Simulation summary

We ran r²SCAN+rVV10 on the etch step (*O)Si(OH)3 + H2O(g) + H2O(g) → *OH + H2O(g) + Si(OH)4(g) (H2O breaking the last Si-O back bond, with a second H2O as the proton's relay; once the site has reacted with 2 H2O) on amorphous SiO₂ with a surface concentration of 1.4 free –OH sites/nm² (reaction site: Si, initial bonds to O: 1.62, 1.62, 1.63 and 1.64 Å, bond broken: 1.64 Å, cell area: 1.45 nm²) (remark: one patch of a glass that a learned potential made; one site of one small amorphous model; the surface is metastable, as it has a lower form) and found that its length of the new O-H bond in the product is 0.96 Å.